Computed values

Crystal  System  Theory  Remark  Result
surface reaction CNH* → CN* + H* on the Ni-terminated δ-Ni2Si(100) surface (axes b < a < c)  -  harmonic transition-state theory on optB88-vdW//rev-vdW-DF2  the same calculation in rev-vdW-DF2 missed its lab check on barriers  log10 k_fwd (s⁻¹) at 200 °C 4.9; log10 k_fwd (s⁻¹) at 300 °C 6.3; log10 k_fwd (s⁻¹) at 400 °C 7.4; base-10 logarithm of the per-site reverse rate constant in s⁻¹ at 300 °C and unit coverages 4.1
gaseous AsOBr2  name: dibromooxoarsenic  binary-encounter-Bethe (BEB) theory on Hartree-Fock orbitals with an ωB97M-V threshold  not checked against measurements; its ionization threshold is unsure  total ionization cross section at an incident electron energy of 12 eV 0.256 Å²; total ionization cross section at an incident electron energy of 15 eV 1.84 Å²; total ionization cross section at an incident electron energy of 20 eV 4.68 Å²; total ionization cross section at an incident electron energy of 30 eV 8.37 Å²; total ionization cross section at an incident electron energy of 50 eV 11.2 Å²; total ionization cross section at an incident electron energy of 70 eV 11.6 Å²
He + Lu system (two neutral atoms in free space)  lowest electronic state found, head-on collision, vs. center-of-mass energy  scalar-relativistic r2SCAN  not checked against measurements  internuclear separation at closest approach for E = 1000 eV 0.2939 Å; internuclear separation at closest approach for E = 3000 eV 0.1811 Å
otherwise H-covered Si0.5Ge0.5(001)-2×1, strained to the lattice of Si (−2.0%)  reaction SiH2Cl2(g) → SiH2Cl* + Cl* (dissociative adsorption) at the two atoms of one dimer (bare Si and bare Si), 2.36 nm² cell  r2SCAN+rVV10  one random arrangement of the alloy  ZPE correction to the activation barrier, relative to the adsorbed state -0.01 eV; ZPE(TS) − ZPE(separated reactants) 0.00 eV; zero-point energy correction to the adsorption energy before reaction 0.01 eV; ZPE(product) − ZPE(separated reactants) 0.02 eV
P42/nmc tetragonal Hf0.5Zr0.5O2, Ca on 3.12% of cation sites, compensating O vacancies on 1.56% of O sites  unstressed, disorder represented by a single Zr16Hf15CaO63 quasirandom cell  r2SCAN+rVV10  -  O effective coordination number 3.4; average bond distance of O to its bonded neighbors 2.149 Å
amorphous In-Zn oxide (In:Zn = 2:1)  O atom (bonded to 1 In and 2 Zn; to 1 In and 3 Zn without the defect; 2.89 Å from the defect) at interstitial H (charge +1; as a hydroxyl; nearest metals In at 2.6 Å, In at 2.6 Å, Zn at 2.7 Å, Zn at 2.8 Å and Zn at 3.0 Å)  r2SCAN  such values missed their lab check; a learned potential made the glass; includes a lasting rearrangement of the glass  electric quadrupole coupling constant C_Q of the O-17 nucleus 4.02 MHz; quadrupolar asymmetry 0.54
gaseous RuClBr2⁺  triplet, cation of: dibromochlororuthenium  B2GP-PLYP-D3(BJ)//ωB97X-D3(BJ)  the singlet is spin-contaminated, so the true gap is probably about twice this; a ground state's spin is unsure  E_el(S = 0) − E_el(S = 1) 0.33 eV
reaction AlH(OSiH3)⁺(g) → AlH⁺(g) + SiH3O(g)  -  ωB97M-V//ωB97X-D3(BJ)  not checked against measurements  D(0 K) 5.46 eV
unpassivated clean AlN(10-10) surface  neutral Ge atom on Al's site, surface cell area 1.23 nm²  rev-vdW-DF2//r2SCAN+rVV10  r2SCAN+rVV10 missed its lab check  E_seg(6→surface), negative = favourable -1.84 eV; E(layer 2) − E(layer 6) -0.94 eV; E_seg(6→3), negative = favourable -0.36 eV; ΔE(6→4), negative when favorable -0.37 eV
InGaZnO4 (amorphous)  Ga atom (bonded to 5 O; to 4 O without the defect; 3.17 Å from the defect) at an O vacancy (charge 0; the missing O was bonded to 2 Ga and 1 Zn; nearest metals Ga at 1.1 Å, Zn at 2.1 Å, Ga at 2.8 Å, Ga at 3.0 Å and Ga at 3.2 Å)  r2SCAN  not checked against measurements; a learned potential made the glass; with the core hole its sign may differ  initial-state ΔBE(Ga 1s) vs. the Ga mean in the defect-free film 0.09 eV; ΔE_B(Ga 1s, initial state) with respect to the same site in the defect-free cell 0.04 eV
interstitial O in amorphous In-Zn oxide (In:Zn = 1:3)  at a site where it rests at charge 0 as a peroxide ion, with O bonded to Zn at 1.99 Å, In at 2.20 Å, In at 2.52 Å, and O bonded to Zn at 1.95 Å, In at 2.14 Å  r2SCAN  a learned potential made the glass; not checked against measurements, and a related check on crystals missed; a single hole may be bound too weakly; one site in one model  effective U of the defect -0.19 eV
bare (111) surface of cubic bixbyite In2O3  C atom (in C3H9Si; bonded to 3 H and Si; one of 3 alike) of reacted SiMe3Cl (split into C3H9Si (on O) and Cl (on In)), coverage = 0.56/nm2  PBEsol ΔSCF on r2SCAN+rVV10 geometries  its lab check passed, but had no case like this; other products may be lower  C 1s binding energy (referenced to the vacuum level of the adsorbate-free surface, calibrated to one measured line) 288.79 eV